Calculated properties

1. half-Heusler TiCoAs: DFT (LDA) VRH Poisson's ratio 0.277, aggregate compressional wave velocity V_P 6.741 km s⁻¹, S-wave velocity of the polycrystalline material 3.746 km s⁻¹, elastic-constant Debye temperature T_D 517.6 K
2. CsSnGaCl6 (P312): HSE06+BSE binding energy E_b of the lowest-energy direct exciton 1.257 eV, lowest optically allowed excitonic transition energy 2.752 eV, n_BSE(589 nm) 1.999